{"formula": "TiW2Ga2B4", "sg": "Immm", "xc": "r²SCAN", "calculated density [g/cm³]": 10.47, "E_compound − E_competing phases [meV atom⁻¹]": 68, "cohesive energy [eV atom⁻¹]": 6.15, "density of states at the Fermi energy [per eV per atom]": 0.13}
{"formula": "PdZr8P4Se8", "sg": "R3m", "xc": "r²SCAN", "calculated density [g/cm³]": 5.67, "E_compound − E_competing phases [meV atom⁻¹]": 59, "cohesive energy [eV atom⁻¹]": 5.43, "density of states at the Fermi energy [per eV per atom]": 0.30}